Computed values

Task: estimate the DFT-r2SCAN result for Li8CdTl3 intermetallic (Cm).
Answer: worst-axis resistivity scaling figure of merit ρ_0 × λ 19.9 ×10⁻¹⁶ Ω m²